Computed values

According to DFT-r2SCAN, NaTlAg₂Te₂ [P3̄m1] has a calculated E_gap of 0.7 eV.

At the DFT-HSE06 level, Hf₂SnS₆ [C2/m] shows a calculated E_gap of 1.6 eV.

According to HSE03, V₉Ti₂Re [Cmmm] (+3% equibiaxial strain in (010), other strain components zero) has a calculated E_gap of 0.0 eV.

At the DFT-HSE06 level, TiRuW2N4 [Amm2] shows a calculated E_gap of 0.0 eV.

According to DFT-HSE06, CaZr₂Ru₂ [I4/mmm] has a calculated E_gap of 0.0 eV.

At the DFT-PBEsol level, Ta2SiP [P4mm] (on the lattice of W2SiP) shows a calculated E_gap of 0.0 eV.

According to PBE0, CsKLuInCl₆ [R3] (keeping the CsKScInCl₆ lattice) has a calculated E_gap of 4.9 eV.

At the PBE0+SOC level, Sc₂Se₃ [Pnma] ((001) plane strained biaxially by +4.5%) shows a calculated E_gap of 1.6 eV. In the lab, unstrained Sc2Se3 (Fddd) shows a band gap of 2.13 eV.

According to MS2, MgZnHgO₃ [P2/m] (-1% axial strain in the [001] direction) has a calculated E_gap of 1.0 eV.

According to HSE03, Ta₅Cr [P3̄m1] has a calculated E_gap of 0.0 eV.

According to PBEsol+D3, BaMgS₂ [Cmcm] has a calculated E_gap of 2.2 eV.

At the r²SCAN+rVV10 level, Cu₂HgPbS₄ [I4̄2m] (keeping the Cu₂HgGeS₄ lattice) shows a calculated E_gap of 0.0 eV.